Computed values

We ran HSE12s on lanthanum on the hafnium site (13-fold site) in Hf5Te4 (I4/m, #87) (20% La substitution) and found that its density of states within about 0.4 eV of the Fermi level is 0.642 states/eV per atom.
When a neutral manganese vacancy defect in Pd7Mn (Fm-3m, #225) (32 atoms/cell) is calculated with HSE12 (remark: not the ground state), the density of states within about 0.4 eV of the Fermi level is 0.439 states/eV per atom, the spin polarisation near the Fermi level is -69.32 % and the largest spin moment on one atom is 4.518 μB.
When alpha-tin monoxide (P4/nmm, #129) is calculated with DFT (LDA), the density of states within about 0.4 eV of the Fermi level is 0.069 states/eV per atom.
When Pt3Ba2 (C2/c, #15) is calculated with DFT (PBEsol), the density of states within about 0.4 eV of the Fermi level is 0.378 states/eV per atom.
When Pd15NiY4P8 (C2, #5) is calculated with r2SCAN-L, the density of states within about 0.4 eV of the Fermi level is 0.405 states/eV per atom.
We ran DFT (PBEsol) on P substituting for B in Ni3Zn2B (C2/m) (1 in 6) and found that its density of states within about 0.4 eV of the Fermi level is 0.412 states/eV per atom.
When A15 trimolybdenum silicide is calculated with DFT (r2SCAN), the density of states within about 0.4 eV of the Fermi level is 0.462 states/eV per atom.
We ran DFT (PBEsol) on gold on the platinum site (next to 5 Pt, 8 Sc and 1 Zn) in ZnPt4Sc5 (P4/mmm, #123) (1 of 16 replaced) and found that its density of states within about 0.4 eV of the Fermi level is 0.647 states/eV per atom.
When Ag substituting for Ir (14-fold site) in RuIr2NiAl4 (P4mm) (1 in 8) is calculated with r2SCAN+SOC, the density of states within about 0.4 eV of the Fermi level is 0.286 states/eV per atom.
We ran hybrid DFT (HSE06) on mercury on the silver site (next to 4 Ag and 8 Pd) in CuAg3Pd4 (C2/m, #12) (1 of 12 replaced) and found that its density of states within about 0.4 eV of the Fermi level is 0.322 states/eV per atom.
When Fe substituting for Ni in NpNi2 (Fd-3m) (25% Fe) is calculated with mBEEF (remark: doubtful: the run may have ended in a false, metastable or unconverged electronic or spin state), the density of states within about 0.4 eV of the Fermi level is 2.305 states/eV per atom, the spin polarisation near the Fermi level is 8.24 %, the net spin moment of the cell is 1.898 μB and the largest spin moment on one atom is 1.088 μB.
We ran DFT (PBEsol) on Ba2CaFeO6 (Fm-3m) and found that its density of states within about 0.4 eV of the Fermi level is 0.549 states/eV per atom, its spin polarisation near the Fermi level is -41.53 % and its largest spin moment on one atom is 2.199 μB.
When titanium on the molybdenum site in Fe4MoMg (F-43m, #216) (1 of 4 replaced) is calculated with DFT (LDA) (remark: doubtful), the density of states within about 0.4 eV of the Fermi level is 1.067 states/eV per atom, the spin polarisation near the Fermi level is -6.73 %, the net spin moment of the cell is 23.28 μB and the largest spin moment on one atom is 1.641 μB.
We ran hybrid DFT (HSE06) on AgMgF4 (P21/c, #14) and found that its density of states within about 0.4 eV of the Fermi level is 0.213 states/eV per atom.
When tin on the aluminum site (next to 6 Al and 6 Cu) in Al2Cu3Ni3 (P3m1, #156) (25% Sn substitution) is calculated with PBEsol+SOC, the density of states within about 0.4 eV of the Fermi level is 0.823 states/eV per atom, the net spin moment of the cell is 2.652 μB, the largest spin moment on one atom is 0.625 μB and the largest orbital moment on one atom, in size is 0.061 μB.
We ran HSE12s on RuCoW8Ta10 (I4/mmm, #139) and found that its density of states within about 0.4 eV of the Fermi level is 0.546 states/eV per atom.